First-principles data

* shorted Hf0.5Zr0.5O2-based FeCAP (Pca21 phase, (001) orientation) with Ni(001) electrodes, cation-ordered monodomain film of 6 cation layers, fcc Ni electrodes strained to the film lattice, sharp interfaces, P relative to cubic fluorite, layer index increasing along P: r2SCAN+rVV10 (remark: not checked against measurements) out-of-plane polar cation-anion offset in cation plane 2 0.31 Å, out-of-plane polar cation-anion offset in cation plane 3 0.32 Å, out-of-plane polar cation-anion offset in cation plane 4 0.33 Å, out-of-plane polar cation-anion offset in cation plane 5 0.35 Å
* polar Pca2_1 Hf0.5Zr0.5O2(001) slab between the O faces of two IrO2(100) electrodes shorted together, 8 cation planes thick, ordered alloy, rutile IrO2 strained to fit the film, abrupt single-domain model, polarization counted from cubic fluorite, with 1/2 N added for each outermost cation at its top interface, polarized away from the top interface, planes counted from the interface that the polarization points away from: r2SCAN+rVV10 (remark: not checked against measurements; an electrode reconstructed) out-of-plane polar cation-anion offset in cation plane 2 0.17 Å, out-of-plane polar cation-anion offset in cation plane 3 0.22 Å, out-of-plane polar cation-anion offset in cation plane 4 0.22 Å, out-of-plane polar cation-anion offset in cation plane 5 0.22 Å, out-of-plane polar cation-anion offset in cation plane 6 0.21 Å, out-of-plane polar cation-anion offset in cation plane 7 0.20 Å